LDA (SIESTA, unrelaxed, basis: double-ζ polarised) run on a Σ11(113) grain boundary in Cu with C in hole 1, in a 4-fold cell finished: specific resistance = 0.3345 fΩ m²